Computed values

crystal; space group; system; theory; remark; ¹⁷⁷Hf isotropic hyperfine parameter a_iso [MHz]; dipolar ¹⁷⁷Hf hyperfine coupling constant T (A∥ = a_iso + 2T) [MHz]
monoclinic HfO2; No. 14; Si_Hf–Mg_Hf pair, charge -1, spin 1/2, about C1 symmetry, nucleus: Hf with 7 O at 2.06 to 2.24 Å, 3.06 Å from the atom with the most spin; r²SCAN on HSE06 geometries; "this charge is never the stable one; the isotropic part lacks core polarization"; -9.41; -0.45